cubic Sn₂Ir in Fm3̄m, cubic by r2SCAN -> ΔHf -0.30 eV atom⁻¹
rhombohedral Ca₂AsCl in R3̄m, rhombohedral by PET-OMAD-S (machine-learned potential) -> ΔHf -1.69 eV atom⁻¹
cubic ordered K₂Te₀.₇₅Se₀.₂₅ in Pm3̄m, cubic by PET-OMAD-S (machine-learned potential) -> ΔHf -1.02 eV atom⁻¹
tetragonal Zn₂Li₂AsP in P4̄m2, tetragonal, SL with (m, n) = (1, 1) by PBEsol -> ΔHf -0.52 eV atom⁻¹
ZrTiC in R3m by PBE -> ΔHf -0.65 eV atom⁻¹
MoPt in Pmma by TPSS (remark: doubtful: it includes the strain energy of another functional's geometry) -> ΔHf -0.33 eV atom⁻¹
rhombohedral HfAlCN in R3m, rhombohedral by MACE-MPA-0 (machine-learned potential) -> ΔHf -0.87 eV atom⁻¹
trigonal WTiSi in P3m1, trigonal by PBE -> ΔHf 0.04 eV atom⁻¹